monoclinic GaTaO4 in C2/m, (110) surface, 3.6 Å film; HSE; electron affinity χ: 3.1 eV
orthorhombic NaLiTe in Pnma, (010) surface, 11.4 Å film; HSE; calculated minimum vertical band gap: 2.850 eV